Relaxed structures from a DFT study of a vacancy of N next to interstitial H in Si3N4 (P63/m)

They can include metastable forms and reference structures, such as a clean host or a free molecule. Learned potentials proposed many of the starting structures, and made any amorphous part.

A periodic cell (HN95Si72, charge -2), relaxed in HSE06:
168
Lattice="0 -13.173 0 11.4082 -6.5865 0 -3.8027 6.5865 11.6245" pbc="T T T"
N 8.634 -15.362 0.717
Si 5.391 -14.696 0.706
Si 10.028 -14.322 0.719
N 5.222 -12.965 0.719
N 1.377 -11.204 0.727
N 8.949 -11.24 0.736
Si -0.211 -10.501 0.725
Si 7.394 -10.499 0.728
N 0.006 -8.778 0.728
N 4.849 -8.756 0.729
N 7.657 -8.803 0.749
Si 1.586 -8.06 0.721
Si 6.29 -7.758 0.73
N 9.034 -6.439 0.741
N 1.362 -6.339 0.71
N 5.177 -4.626 0.721
Si 3.58 -3.909 0.716
N 3.805 -2.195 0.724
Si 2.38 -1.181 0.725
Si 9.355 -8.224 0.781
N 1.002 -2.167 0.76
N 10.389 -17.593 2.182
Si 7.825 -15.862 2.167
N 6.241 -15.144 2.152
N 2.418 -13.372 2.187
N 9.994 -13.381 2.179
Si 5.176 -12.01 2.169
Si 2.213 -11.658 2.178
Si 9.814 -11.649 2.178
N 3.799 -10.962 2.173
N 6.575 -10.988 2.186
Si 4.018 -9.245 2.169
N 2.435 -8.523 2.17
N 6.211 -6.798 2.183
Si 8.991 -5.469 2.17
Si 1.364 -5.419 2.174
Si 6.017 -5.074 2.172
N -0.01 -4.391 2.212
N 2.788 -4.423 2.178
N 7.612 -4.405 2.172
Si 0.216 -2.666 2.181
N 10.044 -8.573 2.344
N 8.631 -15.357 3.618
Si 5.396 -14.688 3.591
Si 10.028 -14.329 3.627
N 5.207 -12.96 3.619
N 1.376 -11.199 3.633
N 8.966 -11.218 3.639
Si -0.214 -10.502 3.632
Si 7.391 -10.497 3.636
N 0.003 -8.785 3.63
N 4.816 -8.752 3.631
Si 1.591 -8.098 3.627
Si 6.226 -7.739 3.638
N 1.402 -6.377 3.631
N 5.177 -4.623 3.626
Si 3.59 -3.912 3.623
N 3.809 -2.196 3.616
Si 2.421 -1.158 3.63
N 7.596 -8.783 3.674
Si 9.188 -8.101 3.709
N 9 -6.376 3.66
N 1.036 -2.188 3.664
N 6.234 -1.96 5.024
Si 5.178 -12.013 5.077
Si 2.21 -11.653 5.086
N 3.798 -10.97 5.075
N 6.581 -10.994 5.09
Si 4.012 -9.257 5.081
N 2.43 -8.549 5.081
N -1.403 -6.794 5.081
N 6.192 -6.791 5.091
Si 1.375 -5.428 5.081
Si 8.978 -5.422 5.1
Si -1.595 -5.069 5.087
Si 6.01 -5.063 5.085
N -0.006 -4.388 5.101
N 2.783 -4.416 5.077
N 7.598 -4.383 5.082
Si 0.209 -2.668 5.102
Si 7.817 -2.667 5.076
N 2.394 -0.202 5.087
N -1.015 2.171 5.091
N -1.377 -1.965 5.154
N 8.645 -15.361 6.513
N 5.197 -12.963 6.516
N 1.378 -11.207 6.543
N 8.976 -11.206 6.542
Si -0.21 -10.5 6.546
Si 7.391 -10.5 6.547
N 0.009 -8.785 6.534
N 4.823 -8.767 6.535
Si 1.595 -8.105 6.538
Si -1.378 -7.745 6.539
Si 6.224 -7.74 6.545
N 1.41 -6.379 6.535
N 5.164 -4.627 6.533
Si 3.586 -3.911 6.532
N 3.793 -2.197 6.499
Si 5.385 -1.515 6.466
Si 2.422 -1.154 6.539
N 7.605 -8.782 6.564
Si 9.195 -8.094 6.586
N 9.002 -6.371 6.556
N 1.016 -2.169 6.557
N 6.242 -1.985 7.831
Si 5.189 -12.056 8.006
N 3.81 -10.992 7.993
N 6.584 -11.005 7.996
Si 4.021 -9.276 7.991
N 2.437 -8.559 7.986
N -1.38 -6.788 7.983
N 6.187 -6.793 7.992
Si 1.374 -5.427 7.989
Si -1.59 -5.074 7.995
Si 6.01 -5.059 7.994
N -0.004 -4.378 7.998
N 2.772 -4.404 7.981
N 7.594 -4.387 7.969
Si 0.216 -2.66 8.015
Si 7.822 -2.663 7.996
N -1.367 -1.936 8.035
N 2.408 -0.212 7.994
Si -2.44 1.172 8.009
Si 2.215 1.512 8
N -1.013 2.165 7.993
N 0.003 -8.782 9.436
N 4.83 -8.775 9.44
Si 1.589 -8.111 9.439
Si -1.422 -7.768 9.445
N 1.421 -6.38 9.439
N 5.146 -4.652 9.437
N -2.427 -4.62 9.446
Si 3.59 -3.912 9.44
N 3.853 -2.217 9.422
Si 5.551 -1.637 9.394
Si 2.486 -1.172 9.446
N 5.231 0.148 9.435
N -2.8 4.421 9.416
Si 7.395 -10.5 9.452
N 7.611 -8.777 9.457
Si 6.225 -7.735 9.451
N 1.047 -2.171 9.455
Si -2.217 -1.472 9.477
N -2.442 0.249 9.473
N 1.375 1.961 9.451
Si -0.222 2.678 9.455
N 3.826 -11.014 10.896
N 6.581 -10.995 10.901
Si 4.027 -9.295 10.891
N 2.44 -8.57 10.885
N -1.376 -6.799 10.898
N 6.186 -6.786 10.897
Si 1.376 -5.426 10.892
Si -1.592 -5.086 10.899
Si 6.02 -5.037 10.898
N -0.005 -4.381 10.898
N 2.772 -4.402 10.896
N 7.514 -4.256 10.902
Si 0.224 -2.661 10.904
Si 7.36 -2.192 10.901
N -1.359 -1.936 10.911
H 7.354 -0.654 10.9
N 2.427 -0.222 10.901
Si 5.215 1.079 10.9
Si -2.533 1.294 10.903
Si 2.224 1.502 10.898
N -1.027 2.175 10.898

A periodic cell (HN95Si72), relaxed in HSE06:
168
Lattice="0 -13.173 0 11.4082 -6.5865 0 -3.8027 6.5865 11.6245" pbc="T T T"
N 8.596 -15.303 0.726
Si 5.221 -14.688 0.727
Si 2.634 -14.365 0.726
Si 10.021 -14.314 0.727
N 5.236 -12.932 0.726
N 1.384 -11.206 0.728
N 8.973 -11.194 0.726
Si -0.201 -10.504 0.729
Si 7.39 -10.485 0.724
N -0.015 -8.786 0.728
N 4.843 -8.776 0.727
N 7.621 -8.771 0.724
Si 1.572 -8.109 0.727
Si 9.212 -8.091 0.725
Si 6.237 -7.734 0.726
H 3.743 -6.538 0.726
N 1.298 -6.385 0.726
N 9.01 -6.368 0.726
Si 3.606 -5.082 0.725
N 5.248 -4.571 0.725
N 1.149 -2.195 0.725
N 10.404 -17.59 2.181
Si 7.776 -15.809 2.164
N 6.156 -15.157 2.15
N 2.443 -13.385 2.177
N 10 -13.365 2.183
Si 5.188 -12.005 2.182
Si 2.223 -11.663 2.177
Si 9.804 -11.638 2.182
N 3.804 -10.966 2.187
N 6.589 -10.981 2.184
Si 4.014 -9.252 2.179
N 2.422 -8.542 2.179
N 10.071 -8.531 2.165
N 6.213 -6.782 2.18
Si 1.301 -5.46 2.206
Si 8.999 -5.419 2.178
Si 6.067 -5.049 2.182
N 2.799 -4.578 2.176
N -0.016 -4.365 2.184
N 7.633 -4.361 2.178
Si 0.256 -2.655 2.159
N 8.588 -15.314 3.62
Si 5.372 -14.699 3.619
Si 10.016 -14.323 3.632
N 5.21 -12.969 3.632
N 1.377 -11.216 3.631
N 8.977 -11.197 3.639
Si -0.209 -10.51 3.639
Si 7.396 -10.488 3.636
N -0.018 -8.794 3.637
N 4.821 -8.751 3.635
N 7.618 -8.773 3.626
Si 1.572 -8.12 3.639
Si 9.214 -8.099 3.621
Si 6.232 -7.736 3.632
N 9.018 -6.374 3.628
N 5.198 -4.617 3.621
Si 3.598 -3.954 3.58
N 1.028 -2.18 3.633
N 3.784 -2.225 3.553
Si 2.425 -1.158 3.624
N 1.335 -6.406 3.654
Si 5.184 -12.019 5.085
Si 2.214 -11.658 5.085
N 3.803 -10.976 5.088
N 6.585 -10.992 5.087
Si 4.01 -9.259 5.087
N 2.418 -8.563 5.089
N -1.417 -6.794 5.09
N 6.2 -6.791 5.087
Si 1.374 -5.438 5.089
Si 8.985 -5.429 5.083
Si -1.593 -5.067 5.09
Si 6.016 -5.067 5.082
N -0.001 -4.391 5.091
N 2.79 -4.428 5.057
N 7.606 -4.387 5.08
Si 0.211 -2.676 5.083
Si 7.802 -2.668 5.077
N -1.371 -1.966 5.08
N 6.209 -1.976 5.077
N 2.403 -0.212 5.081
N -1.018 2.173 5.095
N 8.614 -15.347 6.532
N 5.211 -12.968 6.539
N 1.374 -11.21 6.539
N 8.98 -11.206 6.545
Si 7.394 -10.499 6.541
N 4.81 -8.755 6.545
N 7.603 -8.782 6.537
Si 1.582 -8.11 6.545
Si 9.195 -8.107 6.534
Si -1.388 -7.745 6.54
Si 6.22 -7.741 6.54
N 1.41 -6.384 6.543
N 9.012 -6.382 6.532
N 5.176 -4.617 6.531
Si 3.588 -3.918 6.517
N 1.016 -2.175 6.538
N 3.799 -2.201 6.518
Si 5.389 -1.521 6.536
Si 2.421 -1.158 6.535
Si -0.214 -10.508 6.556
N -0.009 -8.788 6.559
Si 5.182 -12.016 7.992
N 3.804 -10.973 7.994
N 6.586 -10.999 7.994
Si 3.999 -9.254 8
N 2.405 -8.567 8.002
N -1.402 -6.799 7.995
N 6.187 -6.792 7.99
Si 1.383 -5.433 7.994
Si -1.587 -5.072 7.996
Si 6.01 -5.066 7.986
N 0.002 -4.391 7.994
N 2.783 -4.406 7.98
N 7.602 -4.39 7.984
Si 0.211 -2.673 7.993
Si 7.814 -2.676 7.989
N -1.379 -1.973 7.991
N 6.231 -1.965 7.991
N 2.401 -0.206 7.987
Si -2.43 1.149 7.987
Si 2.214 1.519 7.991
N -1.013 2.158 8.017
Si 7.397 -10.509 9.447
N 7.588 -8.794 9.446
Si 6.214 -7.736 9.447
N 1.409 -6.383 9.446
N 5.174 -4.61 9.437
Si 3.592 -3.901 9.433
N 1.02 -2.165 9.445
N 3.815 -2.187 9.443
Si -2.23 -1.533 9.439
Si 2.43 -1.149 9.444
N -2.468 0.18 9.422
N 5.215 0.213 9.448
N -2.777 4.407 9.439
N -0.02 -8.812 9.524
N 4.785 -8.727 9.457
Si 1.569 -8.114 9.459
Si -1.379 -7.745 9.452
N -2.425 -4.629 9.451
Si 5.411 -1.512 9.452
N 1.396 1.968 9.452
Si -0.205 2.632 9.494
Si 5.196 -12.006 10.899
N 6.601 -11.004 10.903
N 3.83 -10.948 10.896
Si 3.973 -9.222 10.913
N 2.353 -8.571 10.928
N -1.36 -6.799 10.9
N 6.197 -6.778 10.896
Si 1.386 -5.418 10.896
Si -1.579 -5.077 10.903
Si 6.001 -5.051 10.894
N 0.002 -4.379 10.893
N 2.787 -4.394 10.888
N 7.589 -4.365 10.891
Si 0.212 -2.666 10.9
N -1.38 -1.955 10.899
N 6.267 -1.944 10.908
N 2.411 -0.196 10.895
Si -2.503 1.127 10.87
Si 2.265 1.538 10.892
N -1.003 2.007 10.898
Si -3.548 3.932 10.914

A periodic cell (HN95Si72, charge +1, net moment 1 μB), relaxed in HSE06:
168
Lattice="0 -13.173 0 11.4082 -6.5865 0 -3.8027 6.5865 11.6245" pbc="T T T"
N 3.804 -2.18 0.625
N 8.641 -15.356 0.734
Si 5.402 -14.688 0.727
Si 10.035 -14.321 0.732
N 5.204 -12.973 0.727
N 1.378 -11.166 0.742
N 8.981 -11.211 0.725
Si -0.212 -10.482 0.737
Si 7.392 -10.517 0.723
N 0.007 -8.769 0.732
N 4.821 -8.77 0.728
N 7.599 -8.801 0.732
Si 1.602 -8.103 0.726
Si 9.185 -8.119 0.74
Si 6.227 -7.758 0.736
N 1.435 -6.371 0.716
N 9.026 -6.39 0.736
N 5.192 -4.615 0.72
Si 3.612 -3.902 0.718
N 1.013 -2.182 0.723
Si 2.402 -1.147 0.716
N 10.39 -17.575 2.188
Si 7.821 -15.852 2.182
N 6.23 -15.149 2.173
N 2.391 -13.38 2.171
N 10.005 -13.377 2.185
Si 5.183 -12.02 2.184
Si 9.82 -11.653 2.18
Si 2.211 -11.649 2.183
N 3.803 -10.98 2.181
N 6.587 -11.008 2.178
Si 4.014 -9.264 2.181
N 2.432 -8.554 2.181
N 10.031 -8.564 2.186
N 6.199 -6.796 2.179
Si 1.39 -5.425 2.172
Si 8.994 -5.433 2.186
Si 6.02 -5.071 2.184
N 0.005 -4.393 2.175
N 2.794 -4.397 2.163
N 7.61 -4.394 2.18
Si 0.209 -2.677 2.183
N 8.624 -15.346 3.634
Si 5.396 -14.695 3.628
Si 10.027 -14.325 3.638
N 5.213 -12.971 3.632
N 1.375 -11.205 3.637
N 8.982 -11.204 3.629
Si -0.206 -10.494 3.64
Si 7.396 -10.499 3.629
N 4.822 -8.763 3.632
N 7.608 -8.782 3.634
Si 1.596 -8.102 3.631
Si 9.2 -8.106 3.639
Si 6.227 -7.744 3.634
N 1.418 -6.378 3.623
N 9.027 -6.378 3.642
N 5.18 -4.617 3.631
Si 3.596 -3.912 3.627
N 1.021 -2.178 3.631
N 3.804 -2.196 3.605
Si 2.421 -1.156 3.625
N 0.004 -8.777 3.658
Si 5.189 -12.022 5.085
Si 2.216 -11.659 5.082
N 3.806 -10.982 5.088
N 6.587 -10.995 5.084
Si 4.018 -9.267 5.082
N 2.427 -8.561 5.088
N -1.41 -6.792 5.094
N 6.2 -6.79 5.084
Si 1.381 -5.431 5.076
Si 8.997 -5.425 5.092
Si -1.592 -5.061 5.082
Si 6.017 -5.067 5.084
N 0.001 -4.393 5.083
N 2.787 -4.418 5.078
N 7.61 -4.392 5.089
Si 0.211 -2.677 5.084
Si 7.814 -2.677 5.082
N -1.369 -1.966 5.089
N 6.226 -1.98 5.079
N 2.396 -0.211 5.082
N -1.01 2.193 5.103
N 8.618 -15.354 6.542
N 5.221 -12.979 6.535
N 1.388 -11.203 6.546
N 8.984 -11.166 6.525
Si -0.191 -10.488 6.548
Si 7.393 -10.483 6.531
N 4.839 -8.771 6.531
N 7.612 -8.769 6.541
Si 1.6 -8.101 6.534
Si 9.207 -8.103 6.541
Si -1.401 -7.733 6.548
Si 6.232 -7.735 6.535
N 1.403 -6.385 6.532
N 9.04 -6.371 6.549
N 5.178 -4.624 6.538
Si 3.589 -3.931 6.536
N 1.02 -2.184 6.537
N 3.796 -2.215 6.524
Si 5.382 -1.533 6.527
Si 2.424 -1.172 6.527
N 0.002 -8.765 6.639
Si 5.212 -12.039 7.991
N 3.83 -10.997 7.99
N 6.596 -10.994 7.99
Si 4.06 -9.291 7.982
N 2.469 -8.567 7.971
N 6.197 -6.793 7.992
N -1.492 -6.746 7.973
Si 1.367 -5.448 7.985
Si 6.012 -5.071 7.991
Si -1.604 -5.016 7.981
N 0.004 -4.394 7.998
N 2.781 -4.445 7.995
N 7.608 -4.395 7.994
Si 0.218 -2.675 7.991
Si 7.779 -2.68 7.977
N -1.367 -1.973 7.994
N 6.2 -1.991 7.98
N 2.412 -0.229 7.983
Si -2.421 1.161 7.998
Si 2.254 1.486 7.97
N -0.999 2.203 8.013
Si 7.392 -10.483 9.446
N 4.838 -8.776 9.445
N 7.612 -8.771 9.447
H -0.383 -8.544 9.445
Si 1.725 -8.133 9.443
Si 6.233 -7.736 9.446
Si -1.602 -7.611 9.445
N 1.362 -6.447 9.442
N -2.426 -4.584 9.445
N 5.179 -4.623 9.444
Si 3.59 -3.93 9.443
N 1.022 -2.178 9.445
N 3.797 -2.215 9.442
Si -2.201 -1.521 9.446
Si 5.386 -1.539 9.445
Si 2.428 -1.169 9.444
N -2.37 0.211 9.445
N 5.236 0.189 9.447
N 1.428 1.889 9.445
Si -0.131 2.55 9.445
N -2.888 4.447 9.445
Si 5.212 -12.039 10.903
N 3.83 -10.997 10.901
N 6.596 -10.993 10.903
Si 4.06 -9.291 10.907
N 2.469 -8.568 10.914
N 6.198 -6.793 10.899
N -1.493 -6.746 10.917
Si 1.367 -5.449 10.9
Si 6.012 -5.071 10.898
Si -1.604 -5.016 10.909
N 0.003 -4.394 10.891
N 2.781 -4.445 10.889
N 7.608 -4.395 10.895
Si 0.218 -2.675 10.898
Si 7.779 -2.68 10.912
N -1.368 -1.974 10.898
N 6.201 -1.99 10.91
N 2.412 -0.229 10.905
Si -2.42 1.161 10.892
Si 2.254 1.487 10.92
N -0.999 2.202 10.877

A periodic cell (HN95Si72, charge +2), relaxed in HSE06:
168
Lattice="0 -13.173 0 11.4082 -6.5865 0 -3.8027 6.5865 11.6245" pbc="T T T"
N 3.795 -2.203 0.623
N 8.614 -15.335 0.721
Si 5.384 -14.682 0.728
Si 10.029 -14.324 0.731
N 5.204 -12.963 0.723
N 1.372 -11.199 0.727
N 8.976 -11.205 0.731
Si -0.217 -10.5 0.731
Si 7.397 -10.491 0.735
N -0.008 -8.787 0.731
N 4.823 -8.755 0.733
N 7.615 -8.779 0.725
Si 1.584 -8.124 0.738
Si 9.204 -8.103 0.726
Si 6.232 -7.747 0.738
N 1.381 -6.399 0.742
N 9.017 -6.378 0.723
N 5.188 -4.615 0.724
Si 3.609 -3.921 0.732
N 1.028 -2.191 0.722
Si 2.414 -1.159 0.728
N 10.386 -17.582 2.182
Si 7.811 -15.846 2.177
N 6.218 -15.146 2.168
N 2.398 -13.383 2.169
N 10 -13.38 2.183
Si 5.184 -12.014 2.187
Si 2.213 -11.653 2.178
Si 9.815 -11.655 2.184
N 3.802 -10.978 2.178
N 6.585 -10.995 2.181
Si 4.014 -9.261 2.186
N 2.424 -8.564 2.187
N 10.039 -8.555 2.175
N 6.2 -6.792 2.183
Si 1.377 -5.435 2.188
Si 8.986 -5.432 2.178
Si 6.019 -5.07 2.192
N 0.001 -4.393 2.176
N 2.787 -4.413 2.168
N 7.605 -4.388 2.172
Si 0.209 -2.678 2.184
N 8.619 -15.346 3.628
Si 5.393 -14.691 3.631
Si 10.024 -14.329 3.633
N 5.21 -12.968 3.633
N 1.372 -11.208 3.629
N 8.979 -11.206 3.635
Si -0.212 -10.501 3.633
Si 7.395 -10.498 3.634
N 4.815 -8.757 3.639
N 7.606 -8.783 3.632
Si 1.589 -8.109 3.638
Si 9.197 -8.108 3.628
Si 6.225 -7.743 3.637
N 1.413 -6.383 3.637
N 9.017 -6.381 3.627
N 5.177 -4.615 3.633
Si 3.592 -3.913 3.63
N 1.021 -2.178 3.63
N 3.802 -2.197 3.605
Si 2.421 -1.157 3.627
N -0.003 -8.784 3.659
Si 5.184 -12.018 5.085
Si 2.217 -11.657 5.072
N 3.802 -10.975 5.092
N 6.584 -10.997 5.085
Si 4.009 -9.259 5.088
N 2.413 -8.563 5.1
N -1.404 -6.797 5.092
N 6.195 -6.791 5.088
Si 1.381 -5.428 5.082
Si 8.981 -5.435 5.075
Si -1.591 -5.066 5.084
Si 6.012 -5.069 5.086
N 0.001 -4.392 5.089
N 2.783 -4.407 5.082
N 7.605 -4.392 5.087
Si 0.212 -2.675 5.083
Si 7.813 -2.678 5.077
N -1.374 -1.973 5.082
N 6.233 -1.968 5.083
N 2.399 -0.206 5.079
N -1.017 2.175 5.096
N 8.631 -15.363 6.538
N 5.214 -12.965 6.54
N 1.385 -11.204 6.539
N 8.979 -11.199 6.536
Si -0.195 -10.507 6.531
Si 7.389 -10.5 6.535
N 7.598 -8.787 6.542
N 4.811 -8.748 6.545
Si 1.581 -8.096 6.539
Si 9.19 -8.124 6.528
Si -1.389 -7.745 6.534
Si 6.227 -7.738 6.537
N 1.403 -6.377 6.544
N 8.986 -6.398 6.523
N 5.173 -4.617 6.537
Si 3.594 -3.905 6.53
N 1.022 -2.17 6.535
N 3.812 -2.193 6.531
Si 5.401 -1.515 6.535
Si 2.43 -1.16 6.526
N -0.008 -8.79 6.642
Si 5.198 -12.023 7.991
N 3.811 -10.974 8.002
N 6.586 -10.992 7.994
Si 4.031 -9.267 7.991
N 2.414 -8.562 8.003
N -1.409 -6.772 7.984
N 6.211 -6.786 7.994
Si 1.382 -5.394 7.971
Si 5.99 -5.066 7.991
Si -1.59 -5.025 7.984
N 0.002 -4.372 7.994
N 2.785 -4.396 7.987
N 7.588 -4.387 7.998
Si 0.217 -2.654 7.989
Si 7.814 -2.679 7.978
N -1.375 -1.966 7.989
N 6.246 -1.959 7.994
N 2.403 -0.212 7.985
Si -2.501 1.116 7.961
Si 2.252 1.499 7.955
N -1.027 2.093 7.97
Si 7.39 -10.491 9.445
N 7.605 -8.775 9.447
N 4.812 -8.743 9.445
H 0.033 -8.473 9.444
Si 1.745 -7.983 9.446
Si 6.228 -7.733 9.446
Si -1.497 -7.626 9.443
N 1.422 -6.334 9.446
N -2.427 -4.608 9.444
N 5.165 -4.62 9.446
Si 3.589 -3.903 9.445
N 1.018 -2.153 9.446
N 3.812 -2.192 9.442
Si -2.208 -1.538 9.445
Si 5.4 -1.516 9.443
Si 2.436 -1.157 9.444
N -2.359 0.211 9.445
N 5.214 0.206 9.444
N 1.384 1.911 9.444
Si -0.267 2.019 9.444
N -2.739 4.389 9.443
Si 5.198 -12.023 10.896
N 3.811 -10.974 10.886
N 6.586 -10.991 10.896
Si 4.031 -9.267 10.899
N 2.414 -8.561 10.889
N -1.409 -6.772 10.902
N 6.212 -6.786 10.899
Si 1.382 -5.394 10.92
Si 5.99 -5.066 10.901
Si -1.59 -5.025 10.904
N 0.001 -4.372 10.897
N 2.785 -4.396 10.902
N 7.588 -4.387 10.891
Si 0.217 -2.654 10.903
Si 7.814 -2.679 10.907
N -1.376 -1.967 10.903
N 6.246 -1.959 10.891
N 2.402 -0.212 10.903
Si -2.501 1.116 10.927
Si 2.252 1.499 10.933
N -1.027 2.093 10.918

A periodic cell (HN95Si72, charge +1, net moment 1 μB), relaxed in HSE06:
168
Lattice="0 -13.173 0 11.4082 -6.5865 0 -3.8027 6.5865 11.6245" pbc="T T T"
N 3.817 -2.205 0.624
N 8.656 -15.371 0.741
Si 5.412 -14.68 0.716
Si 10.044 -14.336 0.737
N 5.21 -12.96 0.722
N 1.372 -11.231 0.715
N 8.968 -11.209 0.735
Si -0.211 -10.51 0.725
Si 7.391 -10.482 0.739
N 0.01 -8.796 0.732
N 4.815 -8.759 0.724
N 7.593 -8.767 0.732
Si 1.595 -8.117 0.731
Si 9.183 -8.101 0.735
Si 6.211 -7.73 0.722
N 1.395 -6.393 0.733
N 9.009 -6.378 0.727
N 5.178 -4.608 0.726
Si 3.594 -3.922 0.726
N 1.014 -2.189 0.719
Si 2.422 -1.178 0.717
N 10.391 -17.59 2.18
Si 7.821 -15.85 2.182
N 6.232 -15.141 2.17
N 2.402 -13.395 2.162
N 10.008 -13.384 2.187
Si 5.184 -12.016 2.182
Si 2.213 -11.665 2.171
Si 9.813 -11.659 2.185
N 3.8 -10.982 2.174
N 6.583 -10.993 2.186
Si 4.013 -9.265 2.179
N 2.427 -8.563 2.184
N 10.03 -8.558 2.178
N 6.189 -6.789 2.178
Si 1.375 -5.435 2.181
Si 8.985 -5.432 2.181
Si 6.014 -5.066 2.183
N -0.004 -4.394 2.179
N 2.781 -4.408 2.172
N 7.604 -4.391 2.18
Si 0.205 -2.678 2.183
N 8.623 -15.349 3.636
Si 5.395 -14.692 3.625
Si 10.03 -14.335 3.64
N 5.209 -12.969 3.63
N 1.375 -11.213 3.622
N 8.978 -11.217 3.641
Si -0.208 -10.506 3.63
Si 7.395 -10.502 3.638
N 4.821 -8.764 3.629
N 7.605 -8.785 3.634
Si 1.595 -8.109 3.637
Si 9.195 -8.108 3.633
Si 6.224 -7.743 3.629
N 1.413 -6.383 3.633
N 9.014 -6.382 3.632
N 5.175 -4.617 3.632
Si 3.591 -3.913 3.627
N 1.018 -2.179 3.63
N 3.804 -2.197 3.604
Si 2.421 -1.159 3.627
N 0.003 -8.789 3.657
Si 5.183 -12.019 5.083
Si 2.213 -11.654 5.075
N 3.802 -10.979 5.083
N 6.589 -11.005 5.088
Si 4.019 -9.265 5.081
N 2.43 -8.557 5.093
N -1.397 -6.809 5.102
N 6.199 -6.794 5.083
Si 1.381 -5.43 5.082
Si 8.98 -5.434 5.082
Si -1.59 -5.08 5.091
Si 6.009 -5.07 5.085
N -0.002 -4.396 5.088
N 2.779 -4.403 5.078
N 7.601 -4.392 5.087
Si 0.21 -2.679 5.084
Si 7.81 -2.677 5.082
N -1.374 -1.975 5.083
N 6.226 -1.97 5.081
N 2.387 -0.205 5.077
N -1.021 2.177 5.087
N 8.619 -15.361 6.545
N 5.205 -12.965 6.536
N 1.376 -11.197 6.531
N 8.978 -11.231 6.549
Si -0.209 -10.509 6.533
Si 7.394 -10.51 6.541
N 4.853 -8.785 6.524
N 7.615 -8.795 6.54
Si 1.61 -8.095 6.547
Si 9.2 -8.117 6.534
Si -1.38 -7.765 6.548
Si 6.24 -7.749 6.53
N 1.409 -6.374 6.541
N 8.999 -6.392 6.53
N 5.164 -4.62 6.534
Si 3.588 -3.895 6.526
N 1.013 -2.173 6.537
N 3.791 -2.181 6.523
Si 5.38 -1.514 6.526
Si 2.408 -1.144 6.536
N 0.015 -8.793 6.639
Si 5.181 -12.025 7.991
N 3.799 -10.98 7.997
N 6.582 -11.003 7.993
Si 4.065 -9.276 7.98
N 2.511 -8.509 7.972
N -1.394 -6.823 8.012
N 6.196 -6.803 7.989
Si 1.396 -5.398 7.976
Si -1.586 -5.072 7.997
Si 5.983 -5.082 7.99
N -0.003 -4.392 7.993
N 2.782 -4.375 7.979
N 7.576 -4.405 7.99
Si 0.209 -2.672 7.99
Si 7.767 -2.696 7.969
N -1.375 -1.971 7.991
N 6.202 -1.976 7.982
N 2.367 -0.187 7.994
Si -2.47 1.128 7.981
Si 2.205 1.539 7.984
N -1.047 2.144 7.971
Si 7.39 -10.507 9.445
N 4.85 -8.781 9.445
N 7.613 -8.794 9.446
H 0.399 -8.569 9.444
Si 1.817 -7.981 9.444
Si -1.527 -7.75 9.444
Si 6.241 -7.747 9.446
N 1.494 -6.309 9.444
N -2.434 -4.641 9.444
N 5.153 -4.63 9.446
Si 3.581 -3.896 9.445
N 1.013 -2.175 9.443
N 3.789 -2.182 9.441
Si -2.209 -1.53 9.445
Si 5.38 -1.519 9.443
Si 2.409 -1.145 9.442
N -2.413 0.197 9.444
N 5.209 0.203 9.444
N 1.342 2.043 9.441
Si -0.3 2.571 9.442
N -2.879 4.404 9.444
Si 5.181 -12.025 10.897
N 3.799 -10.98 10.89
N 6.582 -11.003 10.897
Si 4.065 -9.276 10.909
N 2.511 -8.508 10.916
N -1.395 -6.823 10.876
N 6.197 -6.803 10.903
Si 1.396 -5.398 10.912
Si -1.586 -5.072 10.891
Si 5.983 -5.082 10.902
N -0.003 -4.392 10.894
N 2.783 -4.376 10.91
N 7.576 -4.406 10.901
Si 0.209 -2.672 10.897
Si 7.767 -2.696 10.919
N -1.375 -1.972 10.898
N 6.203 -1.976 10.904
N 2.367 -0.187 10.888
Si -2.47 1.128 10.906
Si 2.205 1.54 10.899
N -1.047 2.144 10.914
